rev-vdW-DF2 run on W3Se4Te2 [P3m1, #156], at 3 gigapascals finished: V/N = 21.5 Å³/atom
MS-PBEl run on vacancy-ordered double perovskite Rb2PtCl6, biaxially strained by -0.5% in the (001) plane finished: calculated band gap = 2.18 eV